Calculated properties

At the ωB97X-D3(BJ) level, the pre-reaction complex of the gas-phase protolysis NbI5 + HCOOH → Nb(HCOO)I4 + HI (singlet) shows a H-I internuclear distance for the bond formed in going from reactants to products of 2.44 Å and a Mayer bond order of the H–I bond formed in the reaction of 0.14.